BEEF-vdW on rev-vdW-DF2 geometries gives an ordered monolayer of the alkyne C6H10 (C-H* + R-C≡CH → C-CH=CHR*, R = butyl) on diamond(111) surface whose top C atoms each carry one H (Γ = 3.65 molecules nm⁻², 1/cell) (remark: this kind of calculation missed its lab check; such changes were mostly too negative) a Φ_coated − Φ_uncoated (step in E_vac at zero band bending) of -0.44 eV.

r²SCAN with a full core hole gives an O atom (neighbours Zn at 1.93 Å (which has 4 O), Zn at 1.99 Å (4 O), Zn at 2.00 Å (4 O), Zn at 2.05 Å (4 O)) in amorphous In-Ga-Zn oxide (In:Ga:Zn = 1:1:4) (defect-free, quenched sample 6, 1 eV broadening, energy scale calibrated to ZnO's measured peak) (remark: such values missed their lab check; a learned potential made the glass) an O K-edge absorption onset at a cross section of 0.25 Mb of 532.34 eV, an absorption-weighted mean photon energy ⟨E⟩ at the O K edge from 528 to 548 eV of 538.47 eV, a location of the 1st of 2 maxima in the O K-edge absorption cross-section of 536.3 eV and a position of the 2nd of 2 oxygen K-edge absorption peaks of 542.7 eV.

PBEsol ΔSCF on r²SCAN+rVV10 geometries gives an N atom (bonded to 2 C and Si, and to Hf of the surface) of intact adsorbed SiMe2(NMe2)2 on clean m-HfO2(001) (adsorbed at a surface density of 0.95 × 10¹⁴ per cm²) (remark: its lab check passed, but had no case like this; the surface is metastable, as it has a lower form; a bond of the surface opens) a N 1s BE (vs. E_vac of the adsorbate-free surface, one-point calibration to experiment) of 405.07 eV.

r2SCAN gives a free-standing 0.78 nm thick (110) film of TaN [Fm-3m] (5 atomic layers, 300 K, current along [001]) (remark: not checked against measurements; magnetic here, unlike the bulk, perhaps spuriously) a ballistic conductance per width G/W at -0.2 eV relative to the Fermi level of 9.38 G₀/nm, a ballistic conductance per width G/W at -0.1 eV relative to the Fermi level of 9.12 G₀/nm, a ballistic conductance per width G/W at +0.1 eV relative to the Fermi level of 8.34 G₀/nm and a ballistic conductance per width G/W at +0.2 eV relative to the Fermi level of 7.53 G₀/nm.

r2SCAN gives the In(Mo) defect in orthorhombic Mo2C [Pbcn] a net Bader charge of indium of 0.75 e, a local magnetic moment on In of 0 Bohr magnetons, a defect relaxation volume of 4.8 Å³, a d_min(In-C) of 2.28 angstrom and a d_min(In-Mo) of 2.82 angstrom.

harmonic transition-state theory on optB88-vdW//rev-vdW-DF2 gives the surface reaction Pt(cyclo[C(CH2)CHCHCHCH])_ads → Pt_ads + cyclo[C(CH2)CHCHCHCH]_ads on Pt(111) (remark: the same calculation in rev-vdW-DF2 missed its lab check on barriers; an adsorbate's ring lies on the surface, and has nearly left its metal) a log10 of the forward rate constant in s⁻¹ at 200 °C of 8.1, a log10 of the forward rate constant in s⁻¹ at 300 °C of 8.9 and a log10 of the forward rate constant in s⁻¹ at 400 °C of 9.4.

TASK on r²SCAN+rVV10 geometries gives a wurtzite Al0.67Sc0.33N(0001) thin-film capacitor with its top and bottom Pd(001) electrodes shorted together (single-domain ordered-alloy slab with 8 cation planes, minority cations forming zigzag chains, fcc palladium strained to fit the slab, atomically abrupt interfaces) (remark: the same calculation in r2SCAN+rVV10 missed its lab check; the electrode is strained by up to 6.7%; an electrode reconstructed; includes any change in the interface's bonding) a switching-induced shift of the electron injection barrier (P away from minus toward the electrode) of 0.63 eV.

PBEsol predicts that Ga randomly substituted for Al in tetragonal CuAl2 [I4/mcm] (defect-to-lattice-site ratio 6.2:100, corresponding to 9% of the aluminum positions) has a typical spacing from one gallium atom to the closest other gallium atom of 3.76 angstrom, a typical distance d(Ga–Cu) to the closest Cu atom of 2.57 angstrom, a typical distance d(Ga–Al) to the closest Al atom of 2.66 angstrom, a typical spacing from one copper atom to the closest other copper atom of 2.41 angstrom, a typical distance d(Cu–Al) to the closest Al atom of 2.55 angstrom and a typical spacing from one aluminum atom to the closest other aluminum atom of 2.71 angstrom.